Computed values

1. amorphous SiO2 with 4.1 OH/nm², reaction [C6H4N3]* + Mo(CO)6 → [C6H4N3]Mo(CO)5* + CO at a full inhibitor layer of benzotriazole (bound by benzotriazole + OH* → C6H4N3* + H2O; 2.1 per nm²), lateral cell area 1.45 nm², under 10 Pa of gas: transition-state theory on HSE06-D3(BJ)//r²SCAN+rVV10 (remark: not checked against measurements; an unconfirmed saddle; one patch of a glass that a learned potential made; the slab has a lower form; with estimated vibrations) common logarithm of the net per-site reaction rate in s⁻¹ at 150 °C, competition from other reactions ignored -10.7, common logarithm of the net per-site reaction rate in s⁻¹ at 250 °C, competition from other reactions ignored -8.7, common logarithm of the net per-site reaction rate in s⁻¹ at 350 °C, competition from other reactions ignored -7.3